Computed values

Q: What does DFT (PBE) give for Ag at the Hg position in triclinic ZnHgCd2Se4 [P1, no. 1] (1/4 substitution)?
A: The cell length a is 4.267 Å, the unit-cell parameter b is 7.453 Å, the unit-cell edge length c is 7.470 Å, the average bond length at the dopant site (4 nearest neighbors) is 2.653 Å and the volumetric strain based on volume per atom is -0.884 %.

Q: What does DFT (PBEsol) give for AlBP2 [P-4m2]?
A: The cell length a is 3.470 Å and the unit-cell edge length c is 5.218 Å.

Q: What does DFT (PBE) give for Cd at the Bi position in hexagonal BiCu2Sb [P-6m2, no. 187] (doped with 12.5% cadmium and biaxially strained by -2% in the (0001) plane)?
A: The cell length a is 4.224 Å, the unit-cell edge length c is 5.265 Å, the average bond length at the dopant site (6 nearest neighbors) is 2.756 Å and the volumetric strain based on volume per atom is -0.969 %.

Q: What does DFT-LDA give for Si at the P position in trigonal Al3PAsSb [P3m1, no. 156] (1/4 substitution)?
A: The cell length a is 4.037 Å, the unit-cell edge length c is 10.10 Å, the average bond length at the dopant site (4 nearest neighbors) is 2.411 Å and the volumetric strain based on volume per atom is 0.499 %.

Task: estimate the PBE+D3(BJ) result for I at the S position in trigonal In4Se3S [P3m1, no. 156] (1/4 substitution).
Answer: cell length a 4.033 Å, unit-cell edge length c 16.82 Å, average bond length at the dopant site (3 nearest neighbors) 2.978 Å and volumetric strain based on volume per atom 2.606 %

Task: estimate the DFT (PBEsol) result for fluorite-type CoSi2 [Fm-3m, no. 225].
Answer: cell length a 5.312 Å, mass density 5.102 g/cm³, nearest-neighbor distance averaged over all atoms 2.300 Å and minimum interatomic distance 2.300 Å
In the lab, CoSi2 (Fm-3m) shows a = 5.36 Å (fluorite, 298 K) and a density of 4.954 g/cm³ (cubic).

Q: What does DFT (PBE) give for monoclinic Zn7HgS6Se2 [Cm, no. 8]?
A: The cell length a is 26.73 Å, the unit-cell parameter b is 3.935 Å and the unit-cell edge length c is 6.850 Å.

Task: estimate the DFT (PBE) result for Mo substituting for Ti in Ti2CGe MAX phase [P63/mmc] (1 in 16).
Answer: cell length a 3.081 Å, unit-cell edge length c 13.03 Å, average bond length at the dopant site (3 nearest neighbors) 2.134 Å and volumetric strain based on volume per atom -0.435 %

Task: estimate the DFT (PBEsol) result for monoclinic TaBe12 [C2/m, no. 12].
Answer: cell length a 8.428 Å, unit-cell parameter b 7.308 Å and unit-cell edge length c 4.199 Å

Task: estimate the DFT-LDA result for Cd substituting for Au in CsRb3Au4 [P4/mmm] (12.5% Cd).
Answer: cell length a 5.809 Å, unit-cell edge length c 7.517 Å, average bond length at the dopant site (14 nearest neighbors) 3.732 Å and volumetric strain based on volume per atom 3.094 %

Q: What does DFT (PBEsol) give for C substituting for N in α-LiH2N [I-4] (12.5% C)?
A: The cell length a is 4.940 Å, the unit-cell edge length c is 10.31 Å, the average bond length at the dopant site (2 nearest neighbors) is 1.122 Å and the volumetric strain based on volume per atom is 2.126 %.

Q: What does DFT (PBEsol) give for tetragonal RuCoGeSi [P4mm, no. 99]?
A: The cell length a is 3.119 Å, the unit-cell edge length c is 5.234 Å, the mass density is 8.501 g/cm³, the nearest-neighbor distance averaged over all atoms is 2.369 Å and the minimum interatomic distance is 2.334 Å.

Task: estimate the DFT (PBE) result for As at the Te position (site 1 of 2) in orthorhombic Zn5Se2Te3 [F222, no. 22] (1/9 substitution).
Answer: cell length a 5.952 Å, unit-cell parameter b 5.970 Å, unit-cell edge length c 29.98 Å, average bond length at the dopant site (4 nearest neighbors) 2.436 Å and volumetric strain based on volume per atom -1.604 %

Q: What does DFT (PBE) give for Ga at the Al position in hexagonal AlNiZr [P-62m, no. 189] (16.7% Ga-doped)?
A: The cell length a is 6.893 Å, the unit-cell edge length c is 3.511 Å, the average bond length at the dopant site (12 nearest neighbors) is 2.847 Å and the volumetric strain based on volume per atom is -0.272 %.

Q: What does DFT (PBEsol) give for Ni at the Co position (site 6 of 7) in trigonal Co7Ir3 [P3m1, no. 156] (14.3% Ni-doped)?
A: The cell length a is 2.601 Å, the unit-cell edge length c is 20.16 Å, the average bond length at the dopant site (12 nearest neighbors) is 2.560 Å and the volumetric strain based on volume per atom is 0.123 %.

Q: What does DFT (PBEsol) give for TaW2N3 [P-62m]?
A: The cell length a is 4.979 Å, the unit-cell edge length c is 2.864 Å, the mass density is 15.95 g/cm³, the nearest-neighbor distance averaged over all atoms is 2.191 Å and the minimum interatomic distance is 2.190 Å.